Computed values

Task: estimate the ωB97M-V//ωB97X-D3(BJ) result for the gas-phase dissociative ionization e⁻ + MnEt(CO)4 → Mn(CO)4 + C2H5⁺ + 2 e⁻ (remark: not checked against measurements; a ground state's spin is unsure).
Answer: thermochemical threshold energy at 0 K 10.67 eV